Computed values

## Sr2ScTaO6 (space group P21/c)
HSE06 results
volume: 13 Å³/atom

## La2ZnAs4 (space group I-4m2, No. 119)
r²SCAN+rVV10 results
formation energy: -1.1 eV/atom

## ScInO3 (space group R3c)
HSE06 results
formation energy: -2.6 eV/atom

## BaMg5Cu2 (space group Immm), (121) surface
r2SCAN results
work function: 3.3 eV

## Ce2Si2O7 (space group P21/c)
r2SCAN results
density: 4.80 g/cm³
energy above competing phases: 6 meV/atom
cohesive energy: 6.82 eV/atom
measured: density = 4.84 g/cm³ (type G (pseudo-orthorhombic, P21/n), powder, X-ray density)

## In4SnSe8 (space group I-4, No. 82)
r²SCAN+rVV10 results
density: 5.27 g/cm³
energy above competing phases: 31 meV/atom
cohesive energy: 3.33 eV/atom

## Ag2HgGeTe3Se (space group Cm, No. 8)
HSE06 results
calculated least direct gap: 0.52 eV
calculated band gap with spin-orbit coupling: 0.35 eV

## Sc4Pt3Ga (space group R-3m, No. 166), neutral gallium monovacancy (VGa)
r2SCAN results
change of the net moment by a vacancy: 0.00 μB